First-principles data

KSnF3 (space group P-1)
functional: r2SCAN shifted to the HSE06 gap
onset of direct absorption at 1 per μm: 4.63 eV
calculated onset above band gap: 0.34 eV
onset of direct absorption at 10 per μm: 4.87 eV
direct absorption at 589 nm: 0.00 per μm
efficiency of an ideal solar cell 0.5 μm thick by direct absorption: 0.0 %

C11H12N2O2 (space group P-1, No. 2)
functional: r2SCAN+rVV10 shifted to the HSE06 gap
onset of direct absorption at 1 per μm: 4.48 eV
calculated onset above band gap: 0.05 eV
onset of direct absorption at 10 per μm: 4.52 eV
direct absorption at 589 nm: 0.00 per μm
efficiency of an ideal solar cell 0.5 μm thick by direct absorption: 0.0 %

CsPm(SO4)2 (space group P-3)
functional: r2SCAN shifted to the HSE06 gap
remark: 4f levels left out
onset of direct absorption at 1 per μm: 7.29 eV
calculated onset above band gap: 0.01 eV
onset of direct absorption at 10 per μm: 7.40 eV
direct absorption at 589 nm: 0.00 per μm
efficiency of an ideal solar cell 0.5 μm thick by direct absorption: 0.0 %

Tl2UF6 (space group Immm)
functional: r2SCAN+U shifted to the HSE06 gap
onset of direct absorption at 1 per μm: 4.66 eV
calculated onset above band gap: 1.26 eV
onset of direct absorption at 10 per μm: 6.66 eV
direct absorption at 589 nm: 0.00 per μm
efficiency of an ideal solar cell 0.5 μm thick by direct absorption: 0.2 %